DFT results

crystal  symmetry  functional  result
orthorhombic ZnSc$_2$N  Cmcm  r2SCAN meta-GGA  avg. Bader charge (Sc) 1.59 e; avg. Bader charge (Zn) -1.17 e; avg. Bader charge (N) -2.00 e
KSO3Cl  Pnma  r2SCAN meta-GGA  avg. Bader charge (K) 0.91 e; avg. Bader charge (S) 3.60 e; avg. Bader charge (Cl) -0.38 e; avg. Bader charge (O) -1.38 e